Computed values

Task: estimate the r2SCAN result for BaPd2Ga5 (Immm).
Answer: absorption cross section per unit volume of a small sphere in water from 400 to 700 nm 19 μm²/μm³ and absorption cross section per unit volume of a small sphere in water from 700 to 1350 nm 3.9 μm²/μm³

Q: What does r2SCAN give for BaPd2Ag3 (P6/mmm)?
A: The absorption cross section per unit volume of a small sphere in water from 400 to 700 nm is 24 μm²/μm³ and the absorption cross section per unit volume of a small sphere in water from 700 to 1350 nm is 7.3 μm²/μm³.

Task: estimate the r2SCAN result for Ba2AlGe3 (Fmmm).
Answer: absorption cross section per unit volume of a small sphere in water from 400 to 700 nm 16 μm²/μm³ and absorption cross section per unit volume of a small sphere in water from 700 to 1350 nm 11 μm²/μm³

Task: estimate the r2SCAN result for TbPtSn (Pnma).
Answer: absorption cross section per unit volume of a small sphere in water from 400 to 700 nm 16 μm²/μm³ and absorption cross section per unit volume of a small sphere in water from 700 to 1350 nm 7.6 μm²/μm³

Q: What does r2SCAN give for HfPt9Al2 (P4/mmm)?
A: The absorption cross section per unit volume of a small sphere in water from 400 to 700 nm is 8.5 μm²/μm³ and the absorption cross section per unit volume of a small sphere in water from 700 to 1350 nm is 3.5 μm²/μm³.

Q: What does r2SCAN give for Y3IrSi3 (C2/m)?
A: The absorption cross section per unit volume of a small sphere in water from 400 to 700 nm is 13 μm²/μm³ and the absorption cross section per unit volume of a small sphere in water from 700 to 1350 nm is 7.3 μm²/μm³.

Task: estimate the r2SCAN result for Zr4SiC2P (P-6m2).
Answer: absorption cross section per unit volume of a small sphere in water from 400 to 700 nm 14 μm²/μm³ and absorption cross section per unit volume of a small sphere in water from 700 to 1350 nm 4.0 μm²/μm³

Q: What does r2SCAN give for CaY2In9 (P4/mmm)?
A: The absorption cross section per unit volume of a small sphere in water from 400 to 700 nm is 13 μm²/μm³ and the absorption cross section per unit volume of a small sphere in water from 700 to 1350 nm is 2.9 μm²/μm³.